Calculated properties

r2SCAN-D4//ωB97X-D3(BJ) predicts that the gas-phase dissociative electron attachment e⁻ + Fe(CO)(NO)2 → Fe(CO)(NO) + NO⁻ (remark: not checked against measurements) has a 0 K thermochemical threshold energy of 2.26 eV.

harmonic transition-state theory on RPBE//rev-vdW-DF2 gives the reaction CNH2* → NH2* + C* on Al/Rh-terminated RhAl(110) a log10(k_f/s⁻¹) at 200 °C of -4.5, a log10(k_f/s⁻¹) at 300 °C of -1.4, a log10(k_f/s⁻¹) at 400 °C of 0.8 and a log10 of the reverse rate coefficient in s⁻¹ per surface site at 300 °C, for unit coverages of the reacting species of 9.7.

rev-vdW-DF2 predicts that CH₃N on Mo/N-terminated β-Mo₂N(001) has a net atoms-in-molecules (AIM) charge of the adsorbate of -0.90 e, a work function change upon adsorption at one adsorbate per 1.08 nm² of -0.25 eV and a largest harmonic frequency of the adsorbed species of 2949 cm^-1.

RPBE//rev-vdW-DF2 predicts that CF₄(ads) → CF₃(ads) + F(ads) on the Ru(0001) surface (remark: not checked against measurements) has a ΔE_rxn (species adsorbed separately) of -0.03 eV.

r2SCAN predicts that wurtzite GaN co-doped with Sr (8.33% of cation sites) and Si (8.33% of cation sites) (fully relaxed, single Ga₄₀Sr₄Si₄N₄₈ SQS) (remark: the same calculation in HSE06 missed its lab check) has a theoretical band gap (counting any defect levels) of 1.73 eV.

PBEsol + transition-state theory with r2SCAN vibrations gives the Si vacancy on Si-terminated fluorite NiSi2(311) (most stable bulk-truncated termination) (remark: the same calculation in r2SCAN missed its lab check on pure metals' adatoms; a lower form of the defect may exist; this ideal face wouldn't be stable in equilibrium) a log₁₀(D_∥ / cm² s⁻¹) of the defect at 300 °C, parallel to [0-11] of -7.9.

HSE06 gives the (-131) twin plane in monoclinic HfO₂ (remark: from thin grains and few k-points, so it can be tenths of an eV off) a theoretical electronic band gap of 5.84 eV, a highest occupied level minus bulk valence band maximum of -0.06 eV and a lowest unoccupied level minus the bulk CBM of 0.07 eV.

LAK + Boltzmann transport with a constant mean free path gives orthorhombic K₃Hg₁₁ (Immm) (r2SCAN-optimized geometry with lattice parameters a < b < c) (remark: the same calculation in r2SCAN missed its lab check; the mean Hall coefficient's sign depends on the scattering that is assumed) an ordinary Hall coefficient for B ∥ a and ω_cτ ≪ 1 at 295 K (R_H < 0 for electrons) of -5.16 ×10⁻¹⁰ m³/C, an ordinary low-field Hall coefficient R_H for B ∥ b at 295 K (negative for electrons) of 6.48 ×10⁻¹⁰ m³/C, a R_H (ordinary, B → 0, B ∥ c, T = 295 K, negative if electron-like) of -4.93 ×10⁻¹⁰ m³/C and an ordinary Hall effect (OHE) coefficient averaged over orientations at 295 K (weak field, negative for electrons) of -1.20 ×10⁻¹⁰ m³/C.

r2SCAN+rVV10 predicts that the removal of one surface atom as SiH4(g) on initially bare Si(100), with buckled dimers (p(2×2)), after adsorbing 3.4 H per nm² (1.18 nm² cell) (remark: not checked against measurements; an upper bound) has a lowest removal energy found among the sites, with any ligands supplied by the surface of 5.82 eV.

DD-PBE0 gives substitutional N at the O site in low-density amorphous InGaZnO₄ (ρ = 5.24 g/cm³) (on a fourfold-coordinated O site with Zn (2.02, 2.04 Å) and In (2.22, 2.23 Å) neighbors in the defect-free host) (remark: a learned potential made the glass; not checked against measurements, and a related check on crystals missed; a single hole may be bound too weakly; one site in one model; includes a lasting rearrangement of the glass) a charge-state transition level (+/0) under the CBM of 1.52 eV and a charge-state transition level (+/0) referenced to the VBM of 2.39 eV.

PBEsol + Landauer transport gives the fcc Rh(111) / Al-terminated θ-CuAl2(110) junction (listed from the bottom up, matched at 3:1 surface cells, strained by up to 2.6%, close-packed rows parallel) (remark: the same calculation in r2SCAN missed its lab check on sharp joins of pure metals; an idealized interface; its magnetic state is unsure) a spin-up areal resistance of 3.18 fΩ m² and a specific resistance, ↓ spin channel only of 3.18 fΩ m².

HSE06 on r2SCAN+rVV10 geometries predicts that a t-ZrO₂ (001) slab in vacuum (P42/nmc, 7 cation layers) (orientation given in the axes of a 3.6 × 3.6 × 5.2 Å cell, both faces clean) (remark: not checked against measurements; the k-mesh can miss a band edge) has a VBM depth below the mean vacuum level of the two faces of 8.32 eV, an electron affinity averaged over both surfaces of 3.33 eV and a theoretical band gap (counting any surface states) of 5.00 eV.

optB88-vdW//rev-vdW-DF2 gives Al(CH₃)Br adsorbed on the Al-terminated Al₃Ta(110) surface (remark: the same calculation in rev-vdW-DF2 missed its lab check) an energy of formation from Al(s), HBr(g), CH₄(g) and H₂(g) of -1.63 eV.

r2SCAN+rVV10//rev-vdW-DF2 gives the reaction Ir(Me-amd)(CO)* → Ir(CO)* + Me-amd* on Si-terminated IrSi(011) (axes b < a < c) (Me-amd: N,N'-dimethylacetamidinate) (remark: this method puts whole depositions too far uphill) a ΔE_rxn (species adsorbed separately) of -0.09 eV.

r2SCAN on HSE06 geometries gives the complex formed by arsenic on the silicon site and interstitial oxygen (As_Si–Oᵢ) in 4H-silicon carbide (4H polytype, charge 0, spin 1/2, on the quasi-cubic site of Si, about C1 symmetry, nucleus: C with 4 Si at 1.88 to 1.90 Å, 3.6 Å from the atom with the most spin) (remark: this charge is never the stable one; probably depends on the cell's size) a ∫(ρ↑ − ρ↓) dV over the atom's Voronoi cell of 0.006 electrons.

harmonic transition-state theory on optB88-vdW//rev-vdW-DF2 gives the reaction Al(C2H5)3* → Al(C2H5)2* + C2H5* on Al/Ni-terminated NiAl(110) precovered with 6.4 Cl per nm² (in-plane cell area 0.94 nm²) (remark: the same calculation in rev-vdW-DF2 missed its lab check on clean surfaces' barriers; the layer rearranges into a higher form than its reference, and a lower one may exist; it may split as it lands; the search may have missed a lower arrangement of the layer; may be too fast, as any rise to the separated fragments isn't counted) a log10(k_f/s⁻¹) at 200 °C of 9.0, a log10(k_f/s⁻¹) at 300 °C of 9.4 and a log10(k_f/s⁻¹) at 400 °C of 9.8.